Task: estimate the rSCAN result for IrMoO<sub>4</sub> [Cmmm, no. 65] (remark: not the ground state).
Answer: density of states at the Fermi level 0.196 states/eV per atom, spin polarisation near the Fermi level 49.02 % and largest spin moment on one atom 1.234 μB

Q: What does PBEsol give for Cr<sub>2</sub>Ni<sub>3</sub>Zn [P4/mmm, no. 123] (remark: doubtful)?
A: The formation energy is -0.04 eV/atom.

Q: What does PET-OMAD-S (machine-learned potential) give for Y<sub>3</sub>Sc<sub>2</sub>In<sub>3</sub>N<sub>8</sub> [Cm, no. 8]?
A: The volume is 12.9 Å³/atom.

Task: estimate the PBEsol+D3(BJ) result for AlIn<sub>2</sub>GaAs<sub>2</sub>Bi<sub>2</sub> [Pmm2, no. 25] (remark: doubtful: it includes the strain energy of another functional's geometry).
Answer: formation energy 0.01 eV/atom